Computed values

GaCuCl4 [P-42c]
functional: r²SCAN
bandgap (r2SCAN, SOC not included): 2.32 eV

YRhIn5 [P4/mmm]
functional: r²SCAN
CIELAB lightness: 81
redness (a*): 0.00
colour coordinate b*: -1
CIE 1976 a,b chroma: 1

Cs3ScSb2 [Ibam]
functional: r2SCAN+rVV10
first-neighbor distance r(Sc–Sb): 2.89 angstrom
dNN(Cs–Cs): 3.75 angstrom
first-neighbor distance r(Cs–Sb): 3.78 angstrom

arsenic(III) selenide (As2Se3) [P-31c]
functional: r2SCAN+rVV10
Se-site Vzz: -14.7 ×10²¹ V/m²
(Vxx − Vyy)/Vzz at the Se site: 0.93

YPd2Zn10 [Fmmm]
functional: r²SCAN
formation energy per atom: -0.32 eV atom⁻¹

Sn2Ga2Au7Ca [Cmmm]
functional: r²SCAN
reflectivity at 450 nm: 73 %
reflectivity at 550 nm: 73 %
reflectivity at 633 nm: 74 %
reflectivity at 650 nm: 74 %

PaK2F6 [P42/mnm]
functional: r²SCAN
formation energy per atom: -3.67 eV atom⁻¹

InCuCsP6O18 [P-1]
functional: r²SCAN
conduction-band effective mass: 10.00 mₑ

ZrAgNaCl6 [P-31c]
functional: r2SCAN+rVV10 shifted to the HSE06 gap
refractive index at 589 nm (E ⊥ c): 1.91
refractive index for 589 nm light polarised parallel to the c-axis: 1.87

GaIn2Ca4 [R-3m]
functional: r²SCAN
volume-normalized absorption cross section of a small nanosphere in water (400–700 nm): 30 μm²/μm³
volume-normalized absorption cross section of a small nanosphere in water (700–1350 nm): 5.2 μm²/μm³

Au2La2Ge3 [Cmcm]
functional: r²SCAN
CIELAB lightness: 77
redness (a*): 1
colour coordinate b*: 1
CIE 1976 a,b chroma: 1

MnMgLa2O6 [C2/m]
functional: r2SCAN+U shifted to the HSE06 gap
direct-transition absorption onset at α = 1 × 10⁴ cm⁻¹: 4.38 eV
calculated absorption onset relative to the band gap: 0.30 eV
direct-transition absorption onset at α = 10 × 10⁴ cm⁻¹: 4.55 eV
589 nm absorption coefficient due to k-conserving transitions: 0.00 per μm
maximum theoretical PV efficiency for a 0.5-micrometer-thick absorber (direct absorption only): 0.0 %